Calculated properties

CuZn(110) on rock salt-structured HfC(110) by r2SCAN+rVV10 => interface distance d_int 2.04 Å
CuPd(110) on BN(0001) (layered boron nitride structure) by r2SCAN+rVV10 => interface distance d_int 2.95 Å
Pb(111) on Sn-ended orthorhombic perovskite-structured SrSnO3(010) by r2SCAN+rVV10 => interface distance d_int 2.43 Å
Ni(111) on orthorhombic perovskite-structured LaInO3(100) by r2SCAN+rVV10 => interface distance d_int 1.69 Å
Ti(0001) on SiO2(101) (α-cristobalite type) by r2SCAN+rVV10 => interface distance d_int 1.23 Å
TiN(001) on cubic perovskite-structured KTaO3(110) by r2SCAN+rVV10 => interface distance d_int 2.11 Å
Al(001) on Fe2P-structured Pd2Si(11−21) by r2SCAN+rVV10 => interface distance d_int 1.74 Å
Ba(110) on C(111) (diamond type) by r2SCAN+rVV10 => interface distance d_int 2.14 Å
Cr(110) on Sc2Si2O7(110) (thortveitite structure) by r2SCAN+rVV10 => interface distance d_int 1.79 Å
Al3Sc(111) on wurtzite-structured AlN(10−10) by r2SCAN+rVV10 => interface distance d_int 2.17 Å
Ti(0001) on β-YF3-structured YF3(001) by r2SCAN+rVV10 => interface distance d_int 1.70 Å
Ru(0001) on C-ended ζ-Fe2N-structured W2C(110) by r2SCAN+rVV10 => interface distance d_int 1.70 Å
CuZn(110) on olivine-structured BeAl2O4(101) by r2SCAN+rVV10 => interface distance d_int 1.62 Å
Co(0001) on V-ended cubic perovskite-structured SrVO3(001) by r2SCAN+rVV10 => interface distance d_int 1.93 Å
Cu(001) on baryte-structured BaSO4(001) by r2SCAN+rVV10 => interface distance d_int 2.13 Å
Nb(110) on C-ended tungsten carbide-structured WC(0001) by r2SCAN+rVV10 => interface distance d_int 1.45 Å